DFT results

With DFT-r2SCAN, we obtain for the (110) surface of MgV2Rh3 in P4/mmm (8.0 Å film) a surface energy of 2.08 J/m².
With DFT-r2SCAN, we obtain for a Co3PtCu3(11-20) slab in No. 160 (3.8 Å slab) a surface energy of 2.01 J/m².